Simulation summary

| Formula | Symmetry | Case | Method | Remark | Result |
|---|---|---|---|---|---|
| monoclinic Hf2TiS4Se2 | Cm | - | HSE06+D3 | - | calculated band gap 0.99 eV |
| BaMnP2S8 | P-3 | - | MACE-MPA-0 (machine-learned potential) | - | bulk elastic modulus 27 GPa |
| β1-Cu3Al | Fm-3m | Si substituting for Al, 1 in 8 | PBEsol | doubtful | substitutional energy 0.43 eV |
| HfTiMoNi | - | slab cut parallel to the (110) plane, about 9 Å thick | HISS | - | calculated band gap 0.00 eV |